Computed values

* Sn5CdO6 in Pm: LDA theoretical band gap 0.00 eV
* TiMo2 in P21/m, (010) surface, 8.8 Å film: PBEsol work function 4.56 eV
* SnSi3Ge4 in Pm, neutral missing germanium atom (v_{Ge}) (next to 3 Ge and 1 Si), relative to the pure elements, supercell of 32 atoms: AM05 (remark: doubtful: it includes the strain energy of another functional's geometry) defect formation energy 1.08 eV
* Ga4In2N3As3 in P3m1: PBE density of states within about 0.4 eV of the Fermi level 0.135 states/eV per atom